| crystal | symmetry | system | theory | result |
|---|---|---|---|---|
| VBiO₄ | Pbcn | - | DFT (r2SCAN) | formation energy -2.11 eV/atom |
| In₇Mg₂ | C2/m | (112̄)-oriented surface | DFT (r2SCAN) | work function φ 3.93 eV |
| HgGeS | P2₁/m | - | r2SCAN+rVV10 | crystal density 6.96 g/cm^3; E_hull (compound itself excluded from the hull) 79 meV/atom; atomisation energy per atom 2.73 eV/atom |
| In₂TeSe₄ | I4/m | - | HSE06 with spin-orbit coupling | n-side electron DOS mass 0.62 mₑ; computed minimum direct gap minus fundamental gap 0.14 eV |
| Ag₄TeO₅ | C2/c | - | r2SCAN+rVV10 | bulk modulus K 90 GPa |
| DyFe4B | P6/mmm | - | DFT (r2SCAN) | crystal density 8.42 g/cm^3; E_hull (compound itself excluded from the hull) 16 meV/atom; density of states at the Fermi energy 0.39 per eV per atom |
| anti-CdI2-type Ti₂O | - | - | DFT (r2SCAN) | r2SCAN product λ⟨ω²⟩ of EPC constant and mean square phonon frequency 338 meV²; logarithmic average phonon frequency ω_log 33.2 meV |
| Ga₆Co₅ | Immm | - | DFT (r2SCAN) | G 79 GPa; E 202 GPa |
| Ag₄SiO₄ | P4₂/n | - | hybrid DFT (HSE06) | computed lowest direct bandgap 2.41 eV; computed SOC-corrected band gap 1.84 eV |
| Cu₂RaO₂ | I4₁/amd | - | hybrid DFT (HSE06) | aa component of the lattice thermal conductivity tensor at 300 K (phonon Boltzmann equation, DFT-HSE06) 3.55 W/(m·K); bb component of the lattice thermal conductivity tensor at 300 K (BTE with HSE06 force constants) 3.55 W/(m·K); lattice thermal cond. κ_latt ∥ c (T = 300 K, HSE06, Boltzmann eq.) 1.96 W/(m·K); thermal-conductivity-weighted median phonon mean free path at 300 K from HSE06 BTE calculations 12.4 nm; average isotopically pure lattice thermal conductivity at 300 K (BTE, HSE06) 3.05 W/(m·K); four-phonon scattering fraction for heat-carrying phonons at 300 K (BTE, HSE06) 16.2 % |
| ordered Mg₀.₄Cd₀.₆Se | Cmc2₁ | - | r2SCAN+rVV10 | G 15 GPa; E 41 GPa |
| ThCu₂Ba₂Te₅ | C2/m | (101̄)-oriented surface | r2SCAN+rVV10 | valence band maximum below the vacuum level 4.89 eV |
| Zn₂YBaGe₂ | P6₃/mmc | - | DFT (r2SCAN) | computed band-gap energy 0.00 eV |
| Al₅Sc₃O₁₂ | Ia3̄d | - | r2SCAN, averaged at 300 K, over all directions | avg. mh* 4.11 mₑ |
| AlYN₂ | Pna2₁ | - | hybrid DFT (HSE06) | computed band-gap energy 3.51 eV |
| ZnTiV(PO4)3 | R3c | - | r2SCAN+U | G 52 GPa; E 140 GPa |
| Zn₂AgCs₂ | R3̄m | - | DFT (r2SCAN) | magnetic moment per atom 0.00 μB/atom |
| Mo₂ZrB₂ | P4/mbm | spin-orbit: if heavy | isotropic Eliashberg theory in r2SCAN | superconducting critical temperature Tc (isotropic Migdal–Eliashberg, r2SCAN, with any spin–orbit coupling correction) 0.0 K |
| YMn4Ga4Al4 | I4/mmm | - | DFT (r2SCAN) | hyperbolic window width ΔE 0.00 eV; CIELAB chroma C*ab 2; CIELAB lightness 74; colour coordinate a* 1; b* (yellowness/blueness) -1; lowest of the three principal plasma energies 3.66 eV |
| wolframite-type MoMnO₄ | - | temperature: 300 | hybrid DFT (HSE06) | four-phonon scattering fraction for heat-carrying phonons at 300 K (BTE, HSE06) 7.6 %; thermal-conductivity-weighted median phonon mean free path at 300 K from HSE06 BTE calculations 4.9 nm |
| ordered Mg₀.₇₅Zn₀.₂₅S | P4̄3m | - | DFT (r2SCAN) | a-axis lattice thermal conductivity at 300 K (r2SCAN, phonon BTE) 17.71 W/(m·K); lattice thermal conductivity along the b axis at 300 K (BTE, r2SCAN) 17.71 W/(m·K); lattice contribution to the c-axis thermal conductivity at 300 K from Boltzmann transport theory at the r2SCAN level 17.71 W/(m·K); phonon mean free path at 50% cumulative lattice thermal conductivity at 300 K (BTE, r2SCAN) 70.6 nm; isotopically pure average lattice thermal conductivity at 300 K (r2SCAN, BTE) 18.65 W/(m·K); τ_4ph⁻¹/τ_tot⁻¹ for heat-carrying modes (r2SCAN-BTE, T = 300 K) 9.1 % |
| cubic perovskite SrNbO3 | Pm-3m | - | DFT (r2SCAN) | formation energy -3.10 eV/atom |
| Ga₃ZnNd | I4mm | - | anisotropic Eliashberg theory in r2SCAN | anisotropic Migdal–Eliashberg critical temperature Tc (r²SCAN, SOC-corrected where applicable) 0.0 K |
| Bi₄ThY₃ | Cmmm | - | r2SCAN+rVV10 | G 37 GPa; E 94 GPa |